DFT results

r2SCAN gives orthorhombic YThOsGa [Amm2, No. 38] a mean Bader charge (Y) of 1.59 e, a mean Bader charge (Th) of 1.39 e, a mean Bader charge (Os) of -1.92 e and a mean Bader charge (Ga) of -1.06 e.
r2SCAN gives trigonal SrAgAlF6 [P-31c, No. 163] a mean Bader charge (Ag) of 0.78 e, a mean Bader charge (Sr) of 1.76 e, a mean Bader charge (Al) of 2.64 e and a mean Bader charge (F) of -0.86 e.